(110)-oriented calcium hydride surface in Fm-3m, cubic, 11.4 Å slab | DFT (LDA) | ionization potential 3.03 eV